Formula  Space group  System  Method  Remark  Δρ<sub>⊥</sub>/ρ<sub>0</sub> (orbital, averaged over three axes, Bλ = 100 T·nm) [%]  Δρ<sub>⊥</sub>/ρ<sub>0</sub> (orbital, averaged over three axes, Bλ = 1000 T·nm) [%]  Longitudinal orbital MR (three-axis average, field × mean free path = 100 T nm) [%]  Longitudinal orbital MR (three-axis average, field × mean free path = 1000 T nm) [%]
AuCu3-type Sn<sub>3</sub>Y  Pm-3m  r2SCAN structure  PBEsol + Boltzmann transport with a constant mean free path  not checked against measurements  2.6  53  1.9  28
Mo<sub>2</sub>SbS<sub>2</sub>  P2<sub>1</sub>/m  r2SCAN structure, axes b < a < c  r2SCAN + Boltzmann transport with a constant mean free path  not checked against measurements  0.77  31  0.44  15
PtGa  P213  r2SCAN structure  HSE06 + Boltzmann transport with a constant mean free path  not checked against measurements  1.7  78  0.40  9.5
SnNi<sub>3</sub>  P6<sub>3</sub>/mmc  r2SCAN structure  LAK + Boltzmann transport with a constant mean free path  not checked against measurements  1.2  32  0.61  14
Pd<sub>5</sub>La  P6/mmm  r2SCAN structure  HSE06 + Boltzmann transport with a constant mean free path  not checked against measurements  2.5  49  1.5  22
full-Heusler GaZrNi<sub>2</sub>  -  r2SCAN structure  HSE06 + Boltzmann transport with a constant mean free path  not checked against measurements; the lattice has imaginary phonons at 295 K in one or more functionals  1.6  39  1.2  17
NiZr<sub>5</sub>Sb<sub>3</sub>  P6<sub>3</sub>/mcm  r2SCAN structure  PBEsol + Boltzmann transport with a constant mean free path  not checked against measurements  3.1  83  1.6  22
NiCaGe<sub>2</sub>  Cmcm  r2SCAN structure, axes c < a < b  r2SCAN + Boltzmann transport with a constant mean free path  not checked against measurements  2.1  44  1.0  15
Mg<sub>4</sub>BaSi<sub>3</sub>  P4/mmm  r2SCAN structure  r2SCAN+SOC + Boltzmann transport with a constant mean free path  not checked against measurements  3.6  120  0.71  4.8
Au<sub>2</sub>Lu  I4/mmm  r2SCAN structure  PBEsol + Boltzmann transport with a constant mean free path  not checked against measurements  0.59  20  0.27  11
6H-AlCaSi  -  r2SCAN structure  PBEsol + Boltzmann transport with a constant mean free path  not checked against measurements  1.4  48  0.36  8.6
Sn<sub>3</sub>PdBa  I4mm  r2SCAN structure  HSE06 + Boltzmann transport with a constant mean free path  not checked against measurements  2.2  53  1.4  22
Al<sub>2</sub>Pd  Fm-3m  r2SCAN structure  HSE06 + Boltzmann transport with a constant mean free path  not checked against measurements  0.47  16  0.26  8.6
AlPtZr  P-62m  r2SCAN structure  HSE06 + Boltzmann transport with a constant mean free path  not checked against measurements  1.1  29  0.46  12
Rh<sub>5</sub>Ca<sub>2</sub>B<sub>4</sub>  Fmmm  r2SCAN structure, axes a < b < c  r2SCAN + Boltzmann transport with a constant mean free path  not checked against measurements  1.6  38  0.83  18
InZr<sub>2</sub>C MAX phase  -  r2SCAN structure  LAK + Boltzmann transport with a constant mean free path  not checked against measurements  1.6  56  0.28  5.2
Ti2Ni-type RhHf<sub>2</sub>  -  r2SCAN structure  r2SCAN+SOC + Boltzmann transport with a constant mean free path  not checked against measurements  2.2  43  0.45  6.1
YNiAl  P-62m  r2SCAN structure  LAK + Boltzmann transport with a constant mean free path  not checked against measurements  2.4  58  1.3  27
AuHf  P4/nmm  r2SCAN structure  HSE06 + Boltzmann transport with a constant mean free path  not checked against measurements  0.40  16  0.23  5.8
orthorhombic molybdenum digermanide  -  r2SCAN structure, axes b < a < c  HSE06 + Boltzmann transport with a constant mean free path  not checked against measurements; its Fermi surface is small, so slight doping could change this greatly  4.5  150  1.7  16
Rh<sub>2</sub>P (dirhodium phosphide)  Fm-3m  r2SCAN structure  PBEsol + Boltzmann transport with a constant mean free path  not checked against measurements  0.28  13  0.074  2.0
In<sub>2</sub>AuNa  Cmcm  r2SCAN structure, axes a < c < b  r2SCAN+SOC + Boltzmann transport with a constant mean free path  not checked against measurements  2.9  69  1.0  21
Rh<sub>2</sub>YGe<sub>2</sub>  I4/mmm  r2SCAN structure  HSE06 + Boltzmann transport with a constant mean free path  not checked against measurements  0.38  14  0.18  9.7
Lu3Cu4Si4  Immm  r2SCAN structure, axes a < b < c  r2SCAN + Boltzmann transport with a constant mean free path  not checked against measurements  1.4  36  0.44  6.9